We ran r²SCAN+U on the (131) surface of O₄ScW (Cmmm) (terminated by O over O and ScW) and found that its magnetic moment within the atomic spheres of the uppermost W atoms is 0.36 μ_B.